Computed values

## Si(100)-(2×1) with one OH and one H on each dimer, all OH on the same side of the dimer row, etch step (*Si)2(*SiH)Si(OH) + HF(g) + HF(g) → (*Si)2(*SiH)SiF + HF(g) + H2O(g) (HF replacing OH, with a second HF as the proton's relay), 1.18 nm² slab cell
r2SCAN+rVV10 results
equilibrium length of the newly formed Si-F bond in the optimized product structure: 1.62 Å

## amorphous SiO2 with 4.1 OH per nm², etch step (*O)3Si(OH) + HF(g) → (*O)2SiF(OH) + *OH (HF breaking the Si-O back bond), at a site where one Si atom starts bonded to O at 1.60, O at 1.63, O at 1.64, O at 1.64 Å, 1.45 nm² cell
r2SCAN+rVV10 results
remark: one patch of a glass that a learned potential made; one site of one small amorphous model; the surface is metastable, as it has a lower form
equilibrium length of the newly formed Si-F bond in the optimized product structure: 1.58 Å
equilibrium length of the newly formed O-H bond in the optimized product structure: 0.96 Å

## β-Si<sub>3</sub>N<sub>4</sub>(0001) surface with 6.0 OH groups and 6.0 NH groups per nm², etch step (*N)2(*NH)Si(OH) + HF(g) + HF(g) → (*N)2SiF(OH)···*NH2 + HF(g) (HF adding across the Si-N back bond (to *NH), with a second HF as the proton's relay), A<sub>cell</sub> = 1.50 nm²
r2SCAN+rVV10 results
remark: the surface is metastable, as it has a lower form
Si–F distance of the newly created bond at the product geometry: 1.71 Å
N–H distance of the newly created bond at the product geometry: 1.03 Å

## (OH + H)/Si<sub>0.5</sub>Ge<sub>0.5</sub>(100) (one Si–OH and one Ge–H per dimer, alternate sides of the row), etch step (*Ge)(*GeH)(*Si)Si(OH) + HF(g) + HF(g) → (*Ge)(*GeH)SiF(OH) + *SiH + HF(g) (HF breaking the Si-Si back bond, with a second HF as the proton's relay), scission of the 2.36 Å bond at the Si center initially coordinated by one O (1.66 Å), one Si (2.36 Å) and two Ge (2.40, 2.47 Å), 1.22 nm² cell
r2SCAN+rVV10 results
remark: one random arrangement of the alloy
Si–F distance of the newly created bond at the product geometry: 1.61 Å
Si–H distance of the newly created bond at the product geometry: 1.49 Å